Simulation summary

We ran ωB97M-V//ωB97X-D3(BJ) on bond cleavage in gaseous GeOCl2⁻ yielding GeOCl⁻ and a neutral Cl atom (remark: not checked against measurements) and found that its dissociation energy at 0 K is 2.35 eV.

We ran scalar-relativistic ωB97M-V on a two-atom system of uncharged Al and Sb in free space (lowest-energy state found, with respect to the isolated atoms) (remark: not checked against measurements) and found that its interaction energy (1.2 Å apart) is 47.66 eV, its interaction energy (1.3 Å apart) is 32.23 eV, its interaction energy (1.4 Å apart) is 21.81 eV, its interaction energy (1.5 Å apart) is 14.54 eV, its interaction energy (1.6 Å apart) is 9.402 eV and its interaction energy (1.8 Å apart) is 3.220 eV.

When a two-atom system of uncharged Ca and Nb in free space (μ < 0 if Nb is δ−, lowest-energy electronic solution found) is calculated with scalar-relativistic r2SCAN, the dipole moment (1.2 Å apart) is 0.53 D, the dipole moment (1.3 Å apart) is 0.19 D, the dipole moment (1.4 Å apart) is -0.53 D, the dipole moment (1.5 Å apart) is -1.07 D, the dipole moment (1.6 Å apart) is -1.54 D and the dipole moment (1.8 Å apart) is -3.75 D.

We ran r2SCAN with half a core hole on an O atom (neighbours Ga at 1.83 Å (which has 4 O), Ga at 1.92 Å (5 O), Ga at 1.99 Å (3 O); 3.23 Å from the defect) at an O vacancy (charge 0; the missing O was bonded to 3 Ga; nearest metals Ga at 1.6 Å, Ga at 1.6 Å, Ga at 3.0 Å, Ga at 3.1 Å and Ga at 3.8 Å) in a-Ga2O3 (broadening width 1 eV, energies corrected to reproduce the experimental peak in ZnO) (remark: such values missed their lab check; a learned potential made the glass) and found that its onset of the O K-edge absorption (where the cross-section reaches 0.25 Mb) is 532.73 eV, its centroid of the O K-edge absorption (over 528 to 548 eV) is 538.81 eV, its peak energy of the O K-edge absorption (1st of 2 peaks) is 536.2 eV and its peak energy of the O K-edge absorption (2nd of 2 peaks) is 542.3 eV.